Computed values

initially bare Ge(100), with buckled dimers (p(2×2)), after adsorbing 6.3 HBr per nm², removal of one surface atom as GeH2Br(g), 1.28 nm² cell / r²SCAN+rVV10 (remark: not checked against measurements; a rebuilt layer, which a real surface needn't reach; an upper bound) / lowest-energy removal cost among the sites examined, any ligands taken off the surface: 2.75 eV
gaseous CoOI, name: iodooxocobalt / B2GP-PLYP-D3(BJ)//ωB97X-D3(BJ) (remark: not checked against measurements) / adiabatic ionization potential with rearrangement of the cation: 9.80 eV / electron affinity (adiabatic): 2.57 eV
intermediate minimum on the potential energy surface for the gas-phase ligand exchange TaCl$_5$ + Al(C$_2$H$_5$)$_3$ → Ta(C$_2$H$_5$)Cl$_4$ + Al(C$_2$H$_5$)$_2$Cl, singlet, both breaking and forming bonds present / PW6B95-D3(BJ)//ωB97X-D3(BJ) (remark: not checked against measurements) / ΔH(298 K) relative to separated reactants: -95.0 kJ/mol
amorphous mixed oxide of indium, gallium and zinc in the atomic proportions 1:3:2, Zn atom (bonded to 4 O at 1.94 to 2.07 Å), sample 1, generated by quenching, no defect introduced / HSE06 on r²SCAN geometries (remark: such values missed their lab check; a learned potential made the glass) / QCC C_Q for Zn-67: 23.2 MHz
4-layer stack of H-MoTe2 in AbA BcB CbC AcA stacking, stacking listed bottom to top, anions in uppercase / HSE06 on r²SCAN+rVV10 geometries (remark: not checked against measurements) / avg. ESP at layer 2 atoms minus avg. ESP at layer 1 atoms (bottom-up numbering): -41.8 mV / avg. ESP at layer 3 atoms minus avg. ESP at layer 2 atoms (bottom-up numbering): 0.0 mV / avg. ESP at layer 4 atoms minus avg. ESP at layer 3 atoms (bottom-up numbering): 41.8 mV
tetragonal (P42/nmc) Hf0.5Zr0.5O2 with Al on 3.12% of the cation sites, Sc on 3.12% of the cation sites and compensating vacancies on 1.56% of the O sites, stress-free, one quasi-random Hf15Zr15AlScO63 cell / DFT (LDA) (remark: not checked against measurements; the tetragonal cell is distorted, and is tetragonal only on average) / calculated bandgap (counting any defect levels): 4.01 eV
bare TiN(100) versus amorphous Si3N4 with 4.3 NH2 and 4.3 NH per nm², initial uptake of RuO4 after the inhibitor ethanethiol (100 Pa; a full layer wherever it stays), precursor at 10 Pa / transition-state theory on rev-vdW-DF2//r²SCAN+rVV10 (no better than guessing on published processes) (remark: this method missed its lab check on sticking probabilities; first steps on ideal surfaces, not a film's selectivity; one patch of a glass that a learned potential made; the slab has a lower form; this approach missed its lab check on selectivity; uptake on TiN(100) is rough) / decades of uptake selectivity, TiN(100) over Si$_3$N$_4$, at 150 °C: 9.5 / decades of uptake selectivity, TiN(100) over Si$_3$N$_4$, at 250 °C: 9.0
gaseous W(CO)(PH3), name: carbonyl(phosphine)tungsten / ωB97M-V//ωB97X-D3(BJ) / quintet-state electronic energy with respect to the triplet state: 0.23 eV
electron-attachment-induced CH$_2$ loss from gas-phase CH$_2$NH$_2$ giving NH$_2$⁻, parent molecule: aminomethyl radical / r²SCAN-D4//ωB97X-D3(BJ) (remark: not checked against measurements) / thermochemical onset at 0 K: 3.61 eV
H at an interstitial site in amorphous Ga-Zn oxide (Ga:Zn = 5:1 at. ratio) / DFT-r2SCAN (remark: a learned potential made the glass; not checked against measurements) / inter-site standard deviation of the lowest single-step proton migration barrier between O atoms, charge +1: 0.20 eV / σ of the lowest single-hop E$_m$ over sites (H transfer from metal to metal, charge -1): 0.33 eV / standard deviation over sites of the lowest single-hop barrier, charge -1, from H on metal to a hydroxyl: 0.33 eV
B impurity at the (11$\bar{2}$1) symmetric tilt boundary with [1$\bar{1}$00] tilt axis in hexagonal close-packed Ru, most favorable interstitial site, 1 solute per 0.84 nm² of boundary / DFT-r2SCAN (remark: this method missed its lab check) / impurity segregation energy, bulk Ru interstitial site as zero (negative = exothermic segregation): -0.35 eV
isolated neutral Na–Al atom pair, lowest-energy state found, classical scattering from the repulsive branch, as a function of c.m. collision energy / scalar-relativistic Hartree-Fock (remark: not checked against measurements) / transport cross-section σ$_{tr}$ at E = 100 eV: 2.33 Å² / transport cross-section σ$_{tr}$ at E = 300 eV: 1.32 Å² / transport cross-section σ$_{tr}$ at E = 1000 eV: 0.531 Å² / transport cross-section σ$_{tr}$ at E = 3000 eV: 0.211 Å²